We ran RPBE//rev-vdW-DF2 on the reaction HCOOH* → HCO* + OH* on Ru(10-15) precovered with 1.2 dmbd per nm² (1.69 nm² cell, dmbd: 2,3-dimethylbutadiene) and found that its E_a,rev (from separately adsorbed products) is 1.23 eV.
When BH3* → BH2* + H* on Mo(321) already carrying 3.6 × 10¹⁴ N(CH3)2/cm² (surface cell area 1.11 nm²) is calculated with rev-vdW-DF2 (remark: this method missed its lab check on clean surfaces' barriers; the layer rearranges into a higher form than its reference, and a lower one may exist), the E_a,rev (from separately adsorbed products) is 0.57 eV.
We ran RPBE//rev-vdW-DF2 on N2O* → N2* + O* on Ir(111) already carrying 7.8 × 10¹⁴ CO/cm² (surface cell area 1.03 nm²) and found that its E_a,rev (from separately adsorbed products) is 2.10 eV, its E_a,app (from the gas-phase reactant) is 1.16 eV and its ΔE_a,app (covered − clean), with gas-phase reference states is 0.86 eV.
When the reaction SiH3CH3* → SiH2CH3* + H* on Si-terminated tetragonal WSi2(112) precovered with 4.8 CH3 per nm² (1.24 nm² cell) is calculated with RPBE//rev-vdW-DF2 (remark: the surface itself rearranges; the layer rearranges into a higher form than its reference, and a lower one may exist; the barrier may be too low, as DFT didn't follow the whole path; DFT didn't follow the whole path), the E_a,rev (from separately adsorbed products) is 1.25 eV and the E_a,app (from the gas-phase reactant) is 1.92 eV.
We ran r2SCAN+rVV10//rev-vdW-DF2 on the reaction SiCl* → Cl* + Si* on Ru/Si-terminated CsCl-type RuSi(110) precovered with 6.2 P per nm² (0.97 nm² cell) (remark: the same calculation in rev-vdW-DF2 missed its lab check on clean surfaces' barriers; the surface itself rearranges; the barrier may be too high, as the path starts above the reactants' lowest state) and found that its E_a,rev (from separately adsorbed products) is 0.10 eV.
We ran r2SCAN+rVV10//rev-vdW-DF2 on the reaction MoO2Cl2* + Si* → MoO2Cl* + SiCl* on Si-terminated Mo3Si(110) precovered with 11.8 O per nm² (surface cell area 1.35 nm²) (remark: the same calculation in rev-vdW-DF2 missed its lab check on clean surfaces' barriers; the surface itself rearranges; the layer rearranges into a higher form than its reference, and a lower one may exist; an adsorbed state may be short-lived; the layer has a lower arrangement that the search missed; the barrier may be too high, as the path starts above the reactants' lowest state) and found that its E_a,rev (from separately adsorbed products) is 5.33 eV.
When the reaction H2* → 2 H* on Al-terminated Al3Ta(110) precovered with 21.5 H per nm² (1.4 nm² cell) is calculated with r2SCAN+rVV10//rev-vdW-DF2 (remark: the same calculation in rev-vdW-DF2 missed its lab check on clean surfaces' barriers; the layer rearranges into a higher form than its reference, and a lower one may exist; the barrier may be too high, as the path starts above the reactants' lowest state; the layer is metastable; the products may have a lower form, or attract), the E_a,rev (from separately adsorbed products) is 0.74 eV.
When SiHCl3(ads) → SiHCl2(ads) + Cl(ads) on Si-terminated CoSi2(111), CH2CHCH2-precovered at 6.3 nm⁻² (surface cell area 1.12 nm²) is calculated with RPBE//rev-vdW-DF2 (remark: the surface itself rearranges; the layer rearranges into a higher form than its reference, and a lower one may exist; an adsorbed state may be short-lived; the search may have missed a lower arrangement of the layer; the barrier may be too low, as DFT didn't follow the whole path), the E_a,rev (from separately adsorbed products) is 2.95 eV.
When the reaction NiCp(NO)* → Ni(cyclo[CCHCHCHCH])(NO)* + H* on Ni-terminated δ-Ni2Si(100) (axes b < a < c) precovered with 15.3 Si per nm² (surface cell area 1.05 nm²) is calculated with optB88-vdW//rev-vdW-DF2 (remark: the same calculation in rev-vdW-DF2 missed its lab check on clean surfaces' barriers; the surface itself rearranges; an adsorbed state may be short-lived; a lower path, on which other bonds change too, may exist), the E_a,rev (from separately adsorbed products) is 2.82 eV.
When SiHCl3(ads) → SiHCl2(ads) + Cl(ads) on Si-terminated TaSi2(10-12), N(CH3)2-precovered at 3.9 nm⁻² (surface cell area 1.53 nm²) is calculated with r2SCAN+rVV10//rev-vdW-DF2 (remark: the same calculation in rev-vdW-DF2 missed its lab check on clean surfaces' barriers; the layer rearranges into a higher form than its reference, and a lower one may exist; the barrier may be too low, as DFT didn't follow the whole path), the E_a,rev (from separately adsorbed products) is 1.55 eV.
We ran RPBE//rev-vdW-DF2 on Si2H6* dissociation into SiH3SiH2* and H* on Si-terminated NbSi2(10-12) with 6.5 preadsorbed Br atoms per nm² (surface cell area 1.53 nm²) (remark: the surface itself rearranges; the layer rearranges into a higher form than its reference, and a lower one may exist; an adsorbed state may be short-lived; the saddle has no imaginary mode on a rigid slab; DFT didn't follow the whole path) and found that its E_a,rev (from separately adsorbed products) is 0.86 eV.
We ran RPBE//rev-vdW-DF2 on SiH3Cl* → SiH3* + Cl* on the Si-terminated tetragonal MoSi2(112) surface with 1.8 C6H6/nm² preadsorbed (surface cell area 1.65 nm²) (remark: an adsorbed state may be short-lived) and found that its E_a,rev (from separately adsorbed products) is 1.57 eV.
When HCOOH* → CHOH* + O* on Rh(111) already carrying 3.0 × 10¹⁴ PF3/cm² (surface cell area 1.01 nm²) is calculated with rev-vdW-DF2 (remark: this method missed its lab check on clean surfaces' barriers; an adsorbed state may be short-lived; the barrier may be too high, as the path starts above the reactants' lowest state), the E_a,rev (from separately adsorbed products) is 0.78 eV.
When the dissociation of SiH3Cl* into SiH2Cl* and H* on the Si-terminated C54 TiSi2(111) surface precovered with 5.9 I atoms/nm² (surface cell area 1.36 nm²) is calculated with rev-vdW-DF2 (remark: this method missed its lab check on clean surfaces' barriers; the surface itself rearranges; the layer has a lower arrangement that the search missed; the saddle has no imaginary mode on a rigid slab; the layer rearranges into a higher form than its reference, and a lower one may exist), the E_a,rev (from separately adsorbed products) is 0.53 eV.